Computed values

Calculations on AlNbTiW (F-43m) with r2SCAN+SOC yield a near-Fermi-level density of states (DOS, window half-width ≈ 0.2 eV) of 0.292 states/eV per atom and an avg. Fermi velocity v_F of 1.766 10⁵ m/s.
With SOGGA, we obtain for InLa6Zn (I4/mmm) a near-Fermi-level density of states (DOS, window half-width ≈ 0.2 eV) of 1.292 states/eV per atom.
Calculations on a (001)-oriented surface of Pd5S2 (C2/c) (10.7 Å film) with PBEsol yield a near-Fermi-level density of states (DOS, window half-width ≈ 0.2 eV) of 0.434 states/eV per atom.
With rVV10, we obtain for a 2D form of 1T-tantalum carbosulfide (2 layers) a near-Fermi-level density of states (DOS, window half-width ≈ 0.2 eV) of 0.289 states/eV per atom.
With mBEEF, we obtain for BaCa3Sr2 (P4/mmm) a near-Fermi-level density of states (DOS, window half-width ≈ 0.2 eV) of 1.379 states/eV per atom.
With SOGGA, we obtain for a (110)-oriented surface of Ni2Ti3W (P4/mmm) (8.7 Å film) a near-Fermi-level density of states (DOS, window half-width ≈ 0.2 eV) of 1.392 states/eV per atom.
With PBEsol+SOC, we obtain for the (11-20) surface of UAuSn (P63/mmc) (5.0 Å film) (remark: doubtful: the cells may be in different spin or electronic states, so their differences needn't come from the stated change) a near-Fermi-level density of states (DOS, window half-width ≈ 0.2 eV) of 1.526 states/eV per atom, a largest local spin magnetic moment μ_spin of 2.574 Bohr magnetons and a highest atom-resolved orbital moment m_L in absolute value of 1.615 Bohr magnetons.
Calculations on a (001)-oriented slab of SiWZr (about 8 Å thick (on the ordered crystal's own axes)) with PBEsol yield a near-Fermi-level density of states (DOS, window half-width ≈ 0.2 eV) of 0.687 states/eV per atom.
With AM05, we obtain for the (010) surface of Ba3Ag2Sn2 (C2/m) (4.9 Å film) a near-Fermi-level density of states (DOS, window half-width ≈ 0.2 eV) of 0.615 states/eV per atom.
Calculations on ordered CaCuAs0.5Sb0.5 (P-6m2) with PBEsol yield a near-Fermi-level density of states (DOS, window half-width ≈ 0.2 eV) of 0.197 states/eV per atom, a G_Hill of 39.92 GPa, an E_VRH of 98.99 GPa, an elastic modulus C11 of 155.8 GPa, an elastic modulus C12 of 55.41 GPa and an elastic modulus C13 of 32.69 GPa.
With r2SCAN, we obtain for a (0001)-oriented surface of NbNi3 (P6_3/mmc) (4.3 Å film) a near-Fermi-level density of states (DOS, window half-width ≈ 0.2 eV) of 0.467 states/eV per atom.
Calculations on a (010)-oriented surface of N6YZr5 (C2/m) (9.7 Å film) with HSE06 yield a near-Fermi-level density of states (DOS, window half-width ≈ 0.2 eV) of 0.272 states/eV per atom.
Calculations on the (110) surface of IrAu8 (I4/mmm) (12.2 Å film) with r2SCAN+SOC yield a near-Fermi-level density of states (DOS, window half-width ≈ 0.2 eV) of 0.541 states/eV per atom.
Calculations on GaLaPd2 (R-3m) with PBEsol yield a near-Fermi-level density of states (DOS, window half-width ≈ 0.2 eV) of 0.512 states/eV per atom, an avg. Fermi velocity v_F of 5.333 10⁵ m/s, a G_Hill of 31.65 GPa, an E_VRH of 85.43 GPa, an elastic modulus C11 of 159.6 GPa and an elastic modulus C12 of 79.66 GPa.
Calculations on Al4IrNi2Rh (R-3m) with vdW-DF2 yield a near-Fermi-level density of states (DOS, window half-width ≈ 0.2 eV) of 0.564 states/eV per atom.
Calculations on the (10-11) surface of Co2PdNi2 (R-3m) (4.4 Å film) with PBEsol yield a near-Fermi-level density of states (DOS, window half-width ≈ 0.2 eV) of 1.466 states/eV per atom, a spin polarization near the Fermi level of -76.06 % and a largest local spin magnetic moment μ_spin of 1.893 Bohr magnetons.